DFT results

| Compound | Space group | Case | Theory | Remark | Isotropic component of the ¹⁸³W hyperfine interaction [MHz] |
|---|---|---|---|---|---|
| InGaZnO4 | #10 | tungsten–vacancy defect pair (WIn–VGa), Ga and Zn ordered in rows, charge -1, spin 1/2, on the In site with 6 O at a mean 2.19 Å, about C1 symmetry, nucleus: W with 6 O at 1.80 to 2.10 Å, part of the defect and with the most spin | DD-PBE0 on HSE06 geometries | transition-metal guests' couplings missed their lab check; sensitive to the k-mesh; much of the isotropic part may be the PAW potential's error; the PAW potential made test molecules' isotropic parts too large; the orbital term is left out, and may be large; the isotropic part lacks core polarization | -144 |
| cubic GaAs | - | tungsten interstitial defect (W_i), charge +3, spin 3/2, about Td symmetry, nucleus: W with 4 Ga at 2.69 to 2.70 Å and 6 As at 2.80 to 2.81 Å, part of the defect and with the most spin | DFT-HSE06 | transition-metal guests' couplings missed their lab check; much of the isotropic part may be the PAW potential's error; the PAW potential made test molecules' isotropic parts too large; the orbital term is left out, and may be large; the isotropic part lacks core polarization; in a test radical the isotropic part was over 25% off the all-electron value | -70.2 |
| ordered Hf0.5Zr0.5O2 | #7 | tungsten incorporated on the hafnium sublattice (WHf), polar orthorhombic phase, Hf and Zr in alternate (001) planes, charge 0, spin 1, about C1 symmetry, nucleus: W with 7 O at 2.03 to 2.26 Å, part of the defect and with the most spin | PBEsol on HSE06 geometries | transition-metal guests' couplings missed their lab check; much of the isotropic part may be the PAW potential's error; the PAW potential made test molecules' isotropic parts too large; the orbital term is left out, and may be large; the isotropic part lacks core polarization | -112 |
| monoclinic HfO2 | P21/c | Al on Hf's site next to W on Hf's site, charge 0, spin 1/2, about C1 symmetry, nucleus: W with 7 O at 1.93 to 2.20 Å, part of the defect and with the most spin | DFT-HSE06 | transition-metal guests' couplings missed their lab check; much of the isotropic part may be the PAW potential's error; the PAW potential made test molecules' isotropic parts too large; the orbital term is left out, and may be large; the isotropic part lacks core polarization; in a test radical the isotropic part was over 25% off the all-electron value | -177 |